DFT results

According to HSE, a (010) slab of Y2Cu2O5 (C2/m, no. 12) (t_film = 5.8 Å) has a calculated minimum direct band gap of 0.556 eV.
At the r²SCAN level, a Vac_Ir^0 center (site 1 of 3) in Sr2Ir4AlGe3 (P-4m2, no. 115) (30-atom supercell, referenced to the pure elements) shows an energy of formation of 1.63 eV.
According to GGA-PBEsol, MgSc5Zn4 (P4/mmm) has a DOS within ~0.4 eV of EF of 0.892 states/eV per atom.
According to HSE, ZrNiAl-type GdPdAl has a net magnetization of 2.46 μB/atom.
According to GGA-PBEsol, the (101) surface of Zr5Fe4Rh (P4/mmm) (9.3 Å film) has a net magnetization of 0.38 μB/atom.
According to PET-OMat-S+D3(BJ) (machine-learned potential), a sheet of CdHgTe2 (P21/c) (3 layers) has a cleavage energy of 0.44 J/m2.
At the r²SCAN level, a neutral P-on-Al antisite in Al4Sb3P (P-43m) (32-atom cell) shows a calculated largest energy gap near the Fermi level of 0.618 eV and a calculated energy separation between the highest filled and lowest empty states of 0.618 eV.
At the r²SCAN level, Mg3NiPd2Ga3 (P-62m, no. 189) shows a calculated density of 6.525 g/cm^3, a mean nearest-neighbour (NN) spacing of 2.600 Å, a lattice parameter a of 7.159 Å, an average distance d_avg from Pd to the 11 nearest atoms of 2.791 Å and an average distance d_avg from Ni to the 11 nearest atoms of 2.684 Å.
According to HSE, a Vac_Se^0 center (site 2 of 3) in a sheet of Hf2Pt2S3Se5 (36-atom supercell, referenced to the pure elements) has an energy of formation of 1.19 eV.
At the r²SCAN level, a Vac_C^0 center in Ti2TaC2N (P-3m1, no. 164) (24-atom supercell, referenced to the pure elements) shows an energy of formation of 1.22 eV.
At the r²SCAN level, a (11-20) slab of FeCo7 (P-6m2, no. 187) (t_film = 6.1 Å) shows a net magnetization of 2.03 μB/atom.
At the r2SCAN+SOC level, Nb4Mo8IrRh3 (Cm) (remark: doubtful: it includes the strain energy of another functional's geometry) shows a formation energy per atom of -0.14 eV per atom.
According to DD-RSH-CAM, a Zn-for-B substitution in ScLi3B2O6 (P21/c) (1/8 substitution) (remark: doubtful) has a calculated largest energy gap near the Fermi level of 4.532 eV.
At the GGA-PBEsol level, a Nb_Ta center (site 2 of 2) in TaWC (P-3m1, no. 164) (doped with 6.25% niobium) shows a DOS within ~0.4 eV of EF of 0.351 states/eV per atom.
According to HSE, the (110) surface of Au3AgCu2 (P4/mmm) (8.0 Å film) (remark: doubtful) has a DOS within ~0.2 eV of EF of 0.273 states/eV per atom.
According to r²SCAN, a Se_i^0 center in NaCrSe2 (P-3m1, no. 164) (36-atom simulation cell) has a max. displacement of host atoms of 0.685 Å.
According to r²SCAN, a Cd_Ga center in MnCoGa2 (I4/mmm, no. 139) (1 out of 16) (remark: doubtful: it relaxed to a cell whose proportions differ from the given one's by over 8%) has an energy of substitution of 1.06 eV.
According to r2SCAN+SOC, a Ba_K center in KNaSr2Cl6 (R3, no. 146) (1 out of 4) (remark: doubtful: it includes the strain energy of another functional's geometry) has an energy of substitution of 1.02 eV.
According to PBEsol+DMFT, Fe5Si3 (Im-3m) has a largest local d moment surviving at long times in the paramagnet of 2.212 μ_B and a largest instantaneous d-shell magnetic moment of 2.506 μ_B.
According to AM05, a Hg_Cu center in LuCu2O4 (I41/a, no. 88) (1 out of 8) (remark: doubtful: the run may have ended in a false, metastable or unconverged electronic or spin state) has a DOS within ~0.4 eV of EF of 0.433 states/eV per atom, a M_tot per cell of 0.004 μ_B and a largest single-site spin moment (m_max) of 0.002 μ_B.
According to HSE, a Pt_Ag^0 center in MgPtPdAg (Pmmm, no. 47) (32-atom simulation cell) has a DOS within ~0.4 eV of EF of 0.336 states/eV per atom.
According to r²SCAN, Sr2Pt3InGe4 (P-4m2) has a DOS within ~0.4 eV of EF of 0.389 states/eV per atom.
At the TASK level, a (0001)-cut slab of IrZn2Ge (≈8-Å-thick layer with the outermost Zn substituted by Cu, indices in the ordered crystal's lattice basis) shows a DOS within ~0.2 eV of EF of 0.425 states/eV per atom.
According to GGA-PBEsol, Mn2Fe3 (C2/m, no. 12) has a lattice parameter a of 4.219 Å, a b of 2.437 Å, a lattice parameter c of 10.06 Å, a calculated density of 8.995 g/cm^3, a mean nearest-neighbour (NN) spacing of 2.431 Å and an average distance d_avg from Fe to the 12 nearest atoms of 2.436 Å.